Calculated properties

Calculations on the recoil ejection of Br from the surface of H-terminated Si(100)-(2×1) (initially one H per dimer atom) with 5.1 H atoms per nm² replaced by Br (kick along the outward normal to the Br atom, which has 1 Br-Si bond to the surface and is outermost, 1.18 nm² cell at 0 K, one trajectory after a recoil of 4.909 eV) with r2SCAN molecular dynamics yield a restoring force on the bromine atom at t = 16.19 fs of 2.32 eV/Å, a restoring force on the bromine atom at t = 33.79 fs of 2.23 eV/Å, a restoring force on the bromine atom at t = 53.59 fs of 1.96 eV/Å, a restoring force on the bromine atom at t = 79.99 fs of 1.42 eV/Å and a restoring force on the bromine atom at t = 117.39 fs of 0.40 eV/Å.